First-principles data

Crystal, Case, Theory, Shortest Si-Rh distance from the solute [Å], q_Bader of the Si solute [e], Voronoi volume of the Si solute [Å3]
Si at the Σ9 (221)[1-10] symmetric tilt grain boundary in fcc Rh, "most stable site, one solute atom per 0.87 nm²", DFT (r2SCAN), 2.36, 0.87, 12.7